Crystal, Case, Theory, Electron affinity χ [eV]
ZnCl2, "two-dimensional crystal, -2% in-plane biaxial strain", DFT-PBE, 3.17
GaS, "sheet, on the lattice of GaSe", DFT-r2SCAN, 4.34